Simulation summary

formula & symmetry & method & remark & E$_{mix}$ (ref. CuHg$_{2}$GaS$_{4}$ and CuHg$_{2}$GaTe$_{4}$, both I$\bar{4}$2m) [meV/atom] \\
\hline
CuHg2GaTeS3 & Cm & r²SCANh & doubtful: it includes the strain energy of another functional's geometry & 25.24 \\